DFT results

* the reaction Cu(dmap)2* → Cu(CH3N(CH3)CH2CH(CH2)O)(dmap)* + H* on Al-terminated θ-CuAl2(001) precovered with 21.9 Cu per nm², 1.83 nm² cell, dmap: 1-dimethylamino-2-propoxide: harmonic transition-state theory on r²SCAN+rVV10//rev-vdW-DF2 (remark: the same calculation in rev-vdW-DF2 missed its lab check on clean surfaces' barriers; the layer has a lower arrangement that the search missed; the barrier may be far too high, as the path may not begin at the reactant's lowest pose; the surface itself rearranges; the layer rearranges into a lower form than its reference; the layer is metastable; may be too fast, as any rise to the separated fragments isn't counted) log10 of the fraction of gas-phase collisions with the surface that lead to reaction at 300 °C 0.0
* one Cl solute atom at a substitutional site 4.0 Å under the FM Ni(111) surface: rev-vdW-DF2 (remark: this method missed its lab check on pure metals) energy to replace nickel with chlorine, using ferromagnetic solid nickel and gas-phase HCl minus ½ H2 as reservoirs 2.90 eV
* bare TiN(100), reaction [C4H12NSi]* + Mo(NMe2)4 → NMe2* + [C4H12NSi]Mo(NMe2)3* (Mo(NMe2)4 = tetrakis(dimethylamido)molybdenum) at a full inhibitor layer of bis(dimethylamino)dimethylsilane (bound by SiMe2(NMe2)2 → SiC4H12N* + C2H6N*; 1.1 per nm²), 1.78 nm² cell: optB88-vdW//r²SCAN+rVV10 (remark: not checked against measurements; its electronic state is in doubt) E(adsorbed products) − E(separated reactants) 0.79 eV
* InIrLi2 (space group F-43m): r2SCAN meta-GGA (remark: not checked against measurements) PDOS_In-p(E_F)/ΣPDOS(E_F) 36 %
* a-InGaZnO (In:Ga:Zn = 2:1:1), Zn atom (neighbours O at 1.88, 1.89 and 1.90 Å; nearest metal Ga at 2.91 Å; 2.22 Å from the defect) at an O vacancy (charge +2; the missing O was bonded to 2 In and 2 Zn; nearest metals Zn at 2.2 Å, Zn at 2.4 Å, In at 2.5 Å, In at 2.7 Å and Ga at 2.9 Å): r²SCAN ΔSCF (remark: not checked against measurements; a learned potential made the glass; includes a lasting rearrangement of the glass; without the cell's charged background, about 0.2 eV higher per unit of positive charge) E_B(Zn 2p) − ⟨E_B(Zn 2p, defect-free film)⟩ 0.48 eV
* Si(100)-(2×1), with one Cl on each dimer atom, etch step Cl2(g) → Cl (on the site's neighbour Si) + Cl (on the site's own Si), with the surface's Si-Si parted (the first reaction of Cl2 near the Si-O back bond of (*O)(*Si)(*SiCl)SiCl; O inserted in one of its back bonds), 1.18 nm² cell: r²SCAN+rVV10 change in zero-point energy from the adsorbed reactant to the transition state -0.01 eV, zero-point vibrational energy (ZPVE) contribution to the transition state energy relative to isolated reactants 0.00 eV, ZPE correction to the reactant adsorption energy 0.01 eV, ZPE correction to ΔE_rxn (product relative to separated reactants) 0.05 eV
* SiO2/Ge(001) stack, O atom (bonded to 1 Si at 1.60 Å and 1 Ge at 1.76 Å with an angle of 149°; 0.4 Å into the amorphous SiO2 from the interface) in a stack: HSE06 ΔSCF (remark: atoms' shifts narrowly missed their lab check; one small model of the interface) O 1s XPS peak shift towards higher binding energy from the average position inside the amorphous SiO2 -1.16 eV
* AlTi (space group P4/mmm), unsupported 0.42-nm-thick nanosheet with (110) faces, made, indices of the four-atom cell, 3 atomic layers, both faces Al-terminated, 300 K, current along [001]: RPBE on rescaled r²SCAN geometries (remark: not checked against measurements) ballistic conductance per unit width at E − E_F = -0.2 eV 4.38 G₀/nm, ballistic conductance per unit width at E − E_F = -0.1 eV 3.41 G₀/nm, ballistic conductance per unit width at E − E_F = +0.1 eV 3.35 G₀/nm, ballistic conductance per unit width at E − E_F = +0.2 eV 3.32 G₀/nm
* interstitial O in amorphous Ga-Zn oxide (Ga:Zn = 1:2), at a site where it rests at charge 0 as a peroxide ion, with O bonded to Zn at 1.97 Å, Ga at 2.21 Å, Zn at 2.24 Å, and O bonded to Zn at 1.93 Å, Zn at 2.00 Å, Fermi level at the conduction band minimum, against ½O2: HISS (remark: a learned potential made the glass; not checked against measurements, and a related check on crystals missed; one site in one model; includes a lasting rearrangement of the glass) E_f (q = -2) -2.12 eV
* a-InGaZnO (In:Ga:Zn = 4:2:3), O atom (bonded to 1 In, 1 Ga and 2 Zn; 2.99 Å from the defect) at an O vacancy (charge 0; the missing O was bonded to 2 In and 1 Ga; nearest metals Ga at 1.4 Å, In at 1.8 Å, In at 2.3 Å, Zn at 2.7 Å and Zn at 3.4 Å): HSE06 on r²SCAN geometries (remark: such values missed their lab check; a learned potential made the glass; the sign means little, as η is near 1) ¹⁷O quadrupolar coupling constant C_Q -4.15 MHz
* the reaction MoO2(CH3C(O)CHC(CH2)O)(acac)* → MoO2(acac)* + CH3C(O)CHC(CH2)O* on Mo(111), acac: acetylacetonate: harmonic transition-state theory on r²SCAN+rVV10//rev-vdW-DF2 (remark: the same calculation in rev-vdW-DF2 missed its lab check on barriers) log10 of the rate constant of the forward reaction in s⁻¹ at 200 °C 7.3, log10 of the rate constant of the forward reaction in s⁻¹ at 300 °C 8.4, log10 of the rate constant of the forward reaction in s⁻¹ at 400 °C 9.2, lg(k_rev/s⁻¹) at 300 °C, site-normalised, unit coverages 4.5
* the reaction SiH2N(C(CH3)(NCH(CH3)2))(CH(CH3)2)* → SiHN(C(CH3)(NCH(CH3)2))(CH(CH3)2)* + H* on Ni/Si-terminated NiSi(010) (axes b < a < c): rev-vdW-DF2 (remark: not checked against measurements) ΔE_r (each adsorbed species calculated separately) -0.05 eV
* low-density amorphous InGaZnO4 (4.75 g/cm³), O atom (bonded to 2 In and 1 Zn; 2.92 Å from the defect) at an O vacancy (charge 0; the missing O was bonded to 2 In, 1 Ga and 1 Zn; nearest metals Zn at 1.8 Å, Ga at 1.9 Å, In at 2.6 Å, In at 2.6 Å and Ga at 3.3 Å): r2SCAN meta-GGA (remark: not checked against measurements; a learned potential made the glass; with the core hole its sign may differ) O 1s binding energy shift without final-state effects, relative to the O average in the defect-free film -0.52 eV, defect-induced initial-state shift in the O 1s binding energy of the same atom 0.06 eV
* slab model of the monoclinic ZrO2 (011) surface (P21/c, free-standing, 8 cation layers), with 2 × (O replaced by 2 F) on each face per 38 Å² cell: r²SCAN+rVV10 (remark: not checked against measurements) surface stress f_xx (x along the 5.13 Å cell edge, tensile > 0) -1.11 N/m, surface stress component perpendicular to the 5.13 Å axis (positive in tension) 0.26 N/m, absolute value of the shear surface stress τ_xy with x parallel to the 5.13 Å lattice vector 0.69 N/m
* a-InGaZnO (In:Ga:Zn = 1:2:1), O atom (neighbours Zn at 1.87 Å (which has 3 O), Ga at 1.88 Å (5 O), Zn at 2.09 Å (4 O), In at 2.36 Å (6 O); 2.41 Å from the defect) at an O vacancy (charge +2; the missing O was bonded to 1 Ga and 3 Zn; nearest metals Zn at 2.2 Å, Zn at 2.4 Å, Ga at 2.7 Å, Zn at 2.9 Å and In at 3.5 Å), 1 eV broadening, energy scale calibrated to ZnO's measured peak: r²SCAN with a full core hole (remark: such values missed their lab check; a learned potential made the glass) O K-edge absorption onset at a cross section of 0.25 Mb 532.41 eV, O K-edge XAS centroid (528–548 eV) 538.84 eV, position of the 1st of 3 absorption peaks at the O K edge 535.5 eV, O K-edge absorption peak energy (2nd of 3 peaks) 539.4 eV, O K-edge XANES peak position (peak 3 of 3) 543.5 eV
* the gas-phase reaction TiEt4 + NH3 → TiEt3(NH2) + C2H6: PBE0-D3(BJ) (remark: not checked against measurements) ΔrH(298 K) -112.4 kJ mol⁻¹, entropy change of the reaction at 298 K and 1 bar -3 J/(mol K)
* gaseous W(NH3), name: amminetungsten: CCSD(T)//ωB97X-D3(BJ) (remark: not checked against measurements) VIE 6.05 eV, adiabatic ionisation energy 6.06 eV, adiabatic electron affinity EA_ad (anion fragments into a weakly bound complex) 0.25 eV, vertical electron detachment energy of the weakly bound anionic fragment complex 1.28 eV
* V_O defect in the interface region of a-ZrO2 on a-Al2O3, 0.9 Å into the amorphous Al2O3 from interface 1, total charge +1, reaction: H in the O vacancy → the vacancy + H on a nearby anion: HSE06 hybrid DFT (remark: one path at one site in one model; the products have a lower arrangement; not checked against measurements) activation energy for the reverse reaction, E_a,r 0.63 eV, reaction energy 2.42 eV
* one Ag atom on free-standing monolayer h-BN with a single B vacancy, at 6% biaxial tension: rev-vdW-DF2 on r²SCAN+rVV10 geometries (remark: the same calculation in r2SCAN+rVV10 missed its lab check) maximum binding energy over all sites, relative to the free atom (positive = bound) 4.18 eV, transition-state energy for penetration relative to the free atom -3.50 eV, lowest-energy-site energy with respect to an adatom on the pristine monolayer -3.96 eV, energy relative to an adatom on the pristine sheet at the transition state for passing through -3.28 eV
* a-InGaZnO (In:Ga:Zn = 1:3:2), O atom (neighbours Ga at 1.82 Å (which has 4 O), Zn at 1.98 Å (5 O), In at 2.05 Å (5 O)), defect-free, quenched sample 3, 1 eV broadening, energy scale calibrated to ZnO's measured peak: r²SCAN with a full core hole (remark: such values missed their lab check; a learned potential made the glass) O K-edge absorption onset at a cross section of 0.25 Mb 532.09 eV, O K-edge XAS centroid (528–548 eV) 538.63 eV, position of the 1st of 4 absorption peaks at the O K edge 535.5 eV, O K-edge absorption peak energy (2nd of 4 peaks) 537.8 eV, O K-edge XANES peak position (peak 3 of 4) 543.2 eV, E_peak (O K-edge XAS, peak 4 of 4) 547.1 eV
* surface reaction between RuF5* and Si(CH3)3* giving RuF4* and SiF(CH3)3* on ruthenium (0001): harmonic transition-state theory on optB88-vdW//rev-vdW-DF2 (remark: the same calculation in rev-vdW-DF2 missed its lab check on barriers; further bonds break past the saddle) lg(k_rev/s⁻¹) at 300 °C, site-normalised, unit coverages -0.4
* atomic H adsorbed on fluorinated bixbyite Y2O3(111), with 9.3 F per nm², coverage 0.52 per nm²: r²SCAN+rVV10 (remark: a self-trapped state could be lower; the gap nearly closes, so it's sensitive to the cell and method; one of several forms of this termination) shortest bond from adsorbate H to surface O 0.96 Å
* InP, Mn_In defect: r²SCAN+rVV10 with HSE06 band edges (remark: a further charge may be stable; this method missed its lab check) most positive thermodynamically stable charge state 0.00 e, lowest value of q among the stable charge states -1 e
* As + Ba system (two neutral atoms in free space), lowest electronic state found, head-on collision, by centre-of-mass energy: scalar-relativistic CCSD(T) (remark: not checked against measurements) turning-point distance for a collision energy of 1 eV 2.163 Å, turning-point distance for a collision energy of 3 eV 2.027 Å, turning-point distance for a collision energy of 100 eV 1.205 Å, turning-point distance for a collision energy of 300 eV 0.927 Å
* cleavage of the Si–Ge bond by aqueous F⁻ in the Si(GeH3)2F-GeH3 cluster model of SiGe, 3 further explicit waters, etchant at 1 mol/L, associative path: ωB97M-V/SMD//B3LYP-D4 (remark: this method missed its lab check; no saddle was found, so a constrained structure stands in for it; in ωB97M-V/SMD it lies below a neighboring minimum, so is no barrier from that side) G_rel of the 1st TS (forming Si–F bond, 25 °C, zero at separated reactants) 32.2 kJ mol⁻¹, ΔG(TS3, Si–O formation) vs. separated reactants at 25 °C 44.1 kJ mol⁻¹
* MgF2(110), reaction MgH* + F* → Mg vacancy + MgHF(g) at a top Mg atom (originally bonded to 5 F), 1.58 nm² cell: HSE06-D3(BJ)//r²SCAN+rVV10 (remark: not checked against measurements; a state may be metastable) desorption energy of the etching product 5.11 eV
* monoclinic HfO2, Ag_Hf defect, charge -3, atom: Hf with 7 O at 1.93 to 2.33 Å, 3.9 Å from the defect: HSE06 ΔSCF on r²SCAN geometries (remark: such values missed their lab check, which had only other elements; the frozen core may make Hf's shifts 10 to 20% too large) Hf 4f core-level shift relative to the perfect crystal -0.90 eV
* amorphous Si3N4 with 4.3 NH2 and 4.3 NH per nm², reaction N-H* + Ru(cymene)(chd) → N-Ru(cymene)(chd·H)* (Ru(cymene)(chd) = (1,3-cyclohexadiene)(p-cymene)ruthenium) at a full inhibitor layer of acetylacetone (enol) (bound by Hacac + NH2* → C5H7O2* + NH3; 3.4 per nm²), less one molecule per cell,, 1.16 nm² cell: optB88-vdW//r²SCAN+rVV10 (remark: not checked against measurements; a higher saddle may lie on the way; a spectator ligand has slipped on or left its metal; crowded by its periodic images; from a constrained structure, not a true saddle; its edge-sharing tetrahedra may be unusually reactive; one patch of a glass that a learned potential made; the slab has a lower form) activation barrier relative to the adsorbed state 4.78 eV
* protonic defect bonded to O at the (100) 180° domain wall of ferroelectric orthorhombic HfO2 (space group Pca2₁), with the tetragonal pattern kept and the polar layers in register, charge +1, defect at (0.25, 0.25, 0.25) of the non-polar parent's cell, 4-fold O site, one defect per 51 Å² of wall, wall moving with oxygen staying in its cation tetrahedron: LDA on r²SCAN+rVV10 geometries (remark: not checked against measurements; depends on the cell's width) clean-wall barrier for an equal wall area 0.316 eV
* the gas-phase reaction Rh(acnac)3 + H2 → RhH(acnac)2 + Hacnac, acnac: 4-methylamino-3-penten-2-onato: ωB97M(2)//PBE0-D3(BJ) (remark: not checked against measurements; oxidative addition wasn't searched) one-step enthalpic barrier at 298 K, measured from the isolated reactants 191.6 kJ mol⁻¹
* polar orthorhombic (Pca21) ZrO2 with Ca on 3.12% of the cation sites and compensating vacancies on 1.56% of the O sites, (001) film at -3% biaxial strain, one quasi-random Zr31CaO63 cell, uniform polarization reversal with oxygen crossing the cation planes, through Pbcm: HSE06 on r²SCAN+rVV10 geometries (remark: not checked against measurements) energy barrier for polarization reversal 126.7 meV per formula unit
* amorphous In-Zn oxide (In:Zn = 2:1), Zn atom (bonded to 4 O; 3.62 Å from the defect) at interstitial H (charge +1; as a hydroxyl; nearest metals In at 2.4 Å, In at 2.7 Å, In at 2.8 Å, In at 2.9 Å and In at 3.3 Å): r2SCAN meta-GGA (remark: such values missed their lab check; a learned potential made the glass) nuclear quadrupole coupling constant C_Q of ⁶⁷Zn 20.9 MHz, quadrupolar asymmetry 0.83